Computed values

crystal  symmetry  case  method  result
L21 TaCo2Al  -  Au incorporated on the Co sublattice (Au_Co), 1 out of 16  OFR2  density of states within about 0.4 eV of the Fermi level 0.323 states/eV per atom; spin polarisation near the Fermi level 9.87 %; net spin moment of the cell 17.3 μB; largest spin moment on one atom 1.189 μB
RbMgMnCl6  C2  (100) surface, 13.0 Å film  DFT-r2SCAN  surface energy 0.17 J/m2